CdGa₂S₄ in Fd3̄m, No. 227, -1.2% uniaxial deformation along [001]; r²SCAN; volumetric mass density: 4.468 g/cm³; mean nearest-neighbor separation: 2.461 Å; minimum first-shell distance around S: 2.455 Å; maximum first-shell S–neighbour separation r_max: 2.499 Å; avg. transverse strain εT: 0.532 % [expt.: unstrained CdGa2S4 (defect chalcopyrite, I-4): density 4.03 g/cm³]
rock-salt CdTe in Fm-3m; GGA-PBE; volumetric mass density: 6.991 g/cm³; mean nearest-neighbor separation: 3.055 Å; a-axis length: 6.109 Å; mean bond length between the Te site and its 6 nearest neighbours: 3.055 Å [expt.: CdTe (sphalerite, F-43m): density 5.8569 g/cm³ (298 K, X-ray density)]